Calculated properties

When the reaction Ir(MeCp)(chd)* → Ir(cyclo[C(CH2)CHCHCHCH])(chd)* + H* on Ir(211) precovered with 1.6 (MeCp) per nm² (1.82 nm² cell, chd: 1,3-cyclohexadiene) is calculated with harmonic transition-state theory on r2SCAN+rVV10//rev-vdW-DF2 (remark: the same calculation in rev-vdW-DF2 missed its lab check on clean surfaces' barriers; may be too fast, as any rise to the separated fragments isn't counted), the log10 of the reaction probability per collision from the gas (300 °C, if the layer doesn't block it) is 0.0.
When an ordered monolayer of the amine C18H39N (R-NH2 → RNH2*, R = octadecyl) on bare tetragonal SrTiO3(001), SrO-ended is calculated with BEEF-vdW on rev-vdW-DF2 geometries (remark: not checked against measurements; a small difference, which magnifies errors), the reaction energy per added molecule (on going from 3.30 to 4.95 per nm², negative if favourable) is -1.5 eV.
We ran r2SCAN+rVV10 on zincblende Zn0.67Mg0.33O with 8.33% Ga and 4.17% charge-compensating vacancies on the cation sublattice (zero pressure, one Zn26Mg16Ga4O48 SQS) and found that its effective coordination number of Zn is 3.9, its mean bond length of Zn is 1.966 Å, its effective coordination number of Mg is 4.0, its mean bond length of Mg is 1.959 Å, its effective coordination number of Ga is 3.9 and its mean bond length of Ga is 1.860 Å.
We ran HSE06 hybrid DFT on the Mn–Li complex (Mn_Ga–Li_Ga) in gallium nitride (GaN) (charge 0, spin 1, about Cs symmetry, nucleus: Ga with 4 N at 1.93 to 2.01 Å, 3.2 Å from the atom with the most spin, mean of 2 alike) (remark: the isotropic part lacks core polarization) and found that its principal ⁶⁹Ga hyperfine value (smallest in size) is 24.9 MHz, its principal ⁶⁹Ga hyperfine value (middle in size) is 25.3 MHz and its principal ⁶⁹Ga hyperfine value (largest in size) is 31.0 MHz.
When Ag migration by the vacancy mechanism in MoC in P-6m2 (on C's site, paired with a vacancy of C) is calculated with r2SCAN meta-GGA (remark: not checked against measurements; the host rearranges differently round the pair and the lone vacancy), the solute-vacancy binding energy (positive if they attract) is 0.74 eV.
We ran HSE06 on r2SCAN geometries on InGaZnO4 (R3m) with Sb on 11.1% of the Zn sites (1.4×10²¹ cm⁻³) (crystal with Ga and Zn in separate layers, periodic array of neutral dopants, at the undoped r2SCAN lattice, site symmetry m, no spin-orbit coupling) (remark: not checked against measurements; another form is close in energy, and other methods may prefer it; one dopant per cell can't show mixed charge states) and found that its number of free electrons per dopant is 1.
When the oxygen vacancy with an added hydrogen atom near the interface of HfO2 deposited on GaN(0001) (GaN(0001)/a-HfO2, Ga face, interface 1, distance 0.8 Å into a-HfO2) is calculated with TASK (remark: one site in one model; a metastable level in HSE06; includes a wider rearrangement of the stack; the same calculation in HSE06 missed its lab check), the transition level above valence band of GaN (0/-1) is 2.26 eV.
We ran r2SCAN meta-GGA on cubic titanium nitride (TiN) in Fm-3m (sheared along [11-2] on (111), cell otherwise free to relax) and found that its strain energy (at 1.4% shear strain) is 1.3 meV/atom, its strain energy (at 3.5% shear strain) is 8.0 meV/atom, its strain energy (at 7% shear strain) is 31.6 meV/atom, its strain energy (at 10.5% shear strain) is 70.2 meV/atom and its strain energy (at 14% shear strain) is 122.7 meV/atom.
When the cleavage of the Si–O bond by HF in water for the SiF3-OSi(OH)3 cluster model of SiO2 (1 supplementary explicit water, [etchant] 1 mol/L, associative route offered as an alternative to the lowest one found) is calculated with DLPNO-CCSD(T)/CBS//B3LYP-D4 plus ωB97M-V/SMD solvation (remark: this method missed its lab check; a structure keeps a stray imaginary mode), the Gibbs energy barrier at 25 °C (largest rise from the reactants or any minimum reached first) is 52.1 kJ/mol.
When the reaction La-O + H2 → La-H + H-O of one molecule with one La-O bond in non-crystalline La2Si2O7 (single representative site, r(La–O) = 2.43 Å, 8 O on the attacked La, 1 Si + 2 La on the leaving O, angles to the bond 108°/157°) is calculated with rev-vdW-DF2 on r2SCAN+rVV10 geometries (remark: the same calculation in r2SCAN+rVV10 missed its lab check on reaction energies; a learned potential made the glass; other bonds change too; the search is unsure in glasses with a metal; the attacked bond doesn't fully break), the reaction energy (from the free gas and the empty glass, negative if favourable) is 1.75 eV.
When the F-43m phase of AlP with Si-for-P substitution at 6.25% of the P positions (doping level 1.5×10²¹ cm⁻³) (periodically repeated neutral dopants, lattice constants fixed at the undoped r2SCAN values, no SOC) is calculated with r2SCAN meta-GGA (remark: not checked against measurements; its carriers are neither clearly free nor bound), the band velocity relative to the undoped band's (corrected for the array's band folding, valence band, at the level that one hole per dopant would reach) is 1, the spectral weight kept by the unfolded band (valence band, at the level that one hole per dopant would reach) is 52 %, the share of the band on Si (valence band, at the level that one hole per dopant would reach) is 19 % and the share of the band on the replaced atom before doping (valence band, at the level that one hole per dopant would reach) is 5.2 %.
When an ordered monolayer of the phosphonic acid C18H39O3P (R-PO(OH)2 → RPO3H* + ½ H2, R = octadecyl) on bare WC(0001), ending in W is calculated with rev-vdW-DF2 (remark: not checked against measurements; a small difference, which magnifies errors), the reaction energy per added molecule (on going from 3.42 to 3.90 per nm², negative if favourable) is -4.6 eV and the reaction energy per added molecule (on going from 3.90 to 4.55 per nm², negative if favourable) is -6.0 eV.
We ran r2SCAN meta-GGA on the Ga–C complex (Ga_Hf–C_O) in HZO (HfZrO4) in Pc (polar orthorhombic phase, Hf and Zr in alternate (001) planes, charge +1, on the O site with 2 Hf at 2.12 to 2.24 Å and 2 Zr at 2.15 to 2.26 Å, atom: Ga with 4 O at 1.86 to 2.05 Å and 1 C at 1.93 Å, part of the defect) and found that its Bader charge of Ga (ground state) is 1.75 e.
We ran DFT (PBEsol) on the band of the Hf-O stretch of OH bonded to two Hf (the lower in wavenumber of 2 such; one mode per cell) at the reacting site after the step O-HfCl3* + H2O → O-HfCl2(OH)* + HCl (earlier: HfCl4 binds at O-H and loses Cl as HCl) on hydroxylated monoclinic HfO2(-111) slab carrying 2.3 bridging and 2.3 terminal OH groups per square nanometer (in-plane cell area of 1.3 nm²) (remark: such values missed their lab check in r2SCAN+rVV10; the product may have lower forms; less sure, as it couples to atoms that were held) and found that its harmonic wavenumber is 427 cm-1.
We ran r2SCAN meta-GGA on a Zn atom (bonded to 4 O; 3.94 Å from the defect) at an O vacancy (charge +2; the missing O was bonded to 1 In and 2 Ga; nearest metals Ga at 1.7 Å, Ga at 2.2 Å, In at 2.3 Å, Zn at 3.1 Å and In at 3.3 Å) in a-InGaZnO (In:Ga:Zn = 2:1:1) (remark: such values missed their lab check; a learned potential made the glass; includes a lasting rearrangement of the glass) and found that its quadrupole coupling C_Q of ⁶⁷Zn is 22.0 MHz and its field-gradient asymmetry η is 0.07.
When the dissociation of [Au(C3H4N2)(H2O)]⁺ into [Au(C3H4N2)(OH)] and H⁺ in aqueous solution (ligand, in any protonation state: imidazole) is calculated with ωB97M-V/SMD//B3LYP-D4 with no outer waters and a literature proton hydration energy (remark: this method missed its lab check; the method's mean absolute error on like measurements is 4.1 log units), the pKa at 25 °C is 2.8 and the standard Gibbs energy of reaction at 25 °C is 16.2 kJ/mol.
When the reaction Ga(N2H4)* + N2H4(g) → Ga(N2H4)2* at a top Ga atom (originally bonded to 5 F) on GaF3(01-12) at its fivefold site (2.01 nm² cell) is calculated with rev-vdW-DF2//r2SCAN+rVV10 (remark: not checked against measurements; a state may be metastable), the reaction energy of the ligand's uptake is -1.41 eV.
We ran ωB97M-V/SMD//B3LYP-D4 on wet-chemical oxidation of the Ge–Ge bond in the germanium model GeH(GeH3)(OH)-GeH3 with aqueous H2SO5 as the oxidant (3 extra waters included explicitly, relative to the preassociated etchant at 1 M, multistep oxidation path) (remark: this method missed its lab check; probably too high, as this functional overestimates saddles with a long O-O bond) and found that its electronic energy of the third transition state relative to the separated reactants (2 Ge-O bonds form, Ge-Ge breaks and O-O breaks) is 55.4 kJ/mol.
When the band of the bend of OH bonded to Si (mixed with the Si-O stretch of OH bonded to Si; motion of the slab's own bonds; the lower in wavenumber of 2 such; one mode per cell) at the reacting site before the step O-H* + O-MoO2Cl* → (O)2MoO2* + HCl (earlier: MoO2Cl2 binds at O-H and loses Cl as HCl) on Si(100)-(2×1) with coadsorbed OH and H (one pair per dimer, all OH along one edge of the dimer row) (in-plane cell area of 1.2 nm²) is calculated with r2SCAN+rVV10, the share of the named motion in the band is 45 %.
When Si–N bond cleavage in the silicon nitride cluster model Si(NH2)2(OH)-NH2 by HF with HCl in aqueous solution (with 3 extra water molecules treated explicitly, 1 mol L⁻¹ preassembled etchant, via an associative pathway) is calculated with PBE0-D3(BJ)/SMD//B3LYP-D4 (remark: this method missed its lab check; the change with temperature is unreliable; ωB97M-V's Si-N barriers are far below those from measured etch rates), the log10 of the Eyring rate per bond in s⁻¹ (80 °C, 1 mol/L of preassociated etchant) is 7.1.
When Cu substituting for Mo at the coincidence interface of tetragonal MoSi2(110) with Si-terminated 3C-SiC(111) (substituting on the most open Mo site, one solute atom per 0.71 nm², matched at 4:9 surface cells, rotated by 0.1°, SiC strained by -2% and -2.3%) is calculated with r2SCAN meta-GGA (remark: not checked against measurements; an idealized interface, with no sites tried inside the SiC), the segregation energy from a substitutional site in bulk MoSi2 (negative if bound) is -2.15 eV.
When an O atom (bonded to 2 In and 1 Ga; 3.87 Å from the defect) at an O vacancy (charge +2; the missing O was bonded to 4 In; nearest metals In at 2.3 Å, In at 2.3 Å, In at 2.5 Å, In at 2.7 Å and Ga at 3.8 Å) in amorphous InGaO_x (In/Ga = 2/1) is calculated with LAK on r2SCAN geometries (remark: such values missed their lab check; a learned potential made the glass), the quadrupole coupling C_Q of ¹⁷O is 4.70 MHz.
When gaseous HfF2(NMe2) (name: (dimethylamido)difluorohafnium) is calculated with G0W0@ωB97X-D3(BJ)//ωB97X-D3(BJ) (remark: not checked against measurements), the binding energy of occupied level 1 (counted from the highest, with levels of like energy grouped) is 7.0 eV, the binding energy of occupied level 2 (counted from the highest, with levels of like energy grouped) is 9.2 eV, the binding energy of occupied level 3 (counted from the highest, with levels of like energy grouped) is 11.9 eV, the binding energy of occupied level 4 (counted from the highest, with levels of like energy grouped) is 13.6 eV, the binding energy of occupied level 5 (counted from the highest, with levels of like energy grouped) is 14.3 eV and the binding energy of occupied level 6 (counted from the highest, with levels of like energy grouped) is 14.4 eV.
When an In atom (bonded to 5 O; to 6 O without the defect; 2.60 Å from the defect) at an O vacancy (charge +2; the missing O was bonded to 3 In and 1 Zn; nearest metals Zn at 2.0 Å, In at 2.4 Å, In at 2.5 Å, In at 2.6 Å and In at 3.3 Å) in amorphous InZnO_x (In/Zn = 2/1) is calculated with HSE06 on r2SCAN geometries (remark: such values missed their lab check, which had only other elements; a learned potential made the glass), the quadrupole coupling C_Q of ¹¹⁵In is 388 MHz.